DFT results

Formula & Space group & Case & Method & Result \\
\hline
SrAl2HfO6 & R32 & on the lattice of BaAl2HfO6 & r2SCAN & mean distance to the nearest neighbour 1.989 Å; mean distance from the Sr site to its 12 nearest neighbours 2.709 Å \\
Ge3SiO8 & R-3 & -3% biaxial strain in the (10-10) plane, other dimensions held & r2SCAN & mean distance to the nearest neighbour 1.810 Å; shortest distance from Ge to its first shell of neighbours 1.841 Å; longest distance from Ge to its first shell of neighbours 1.927 Å \\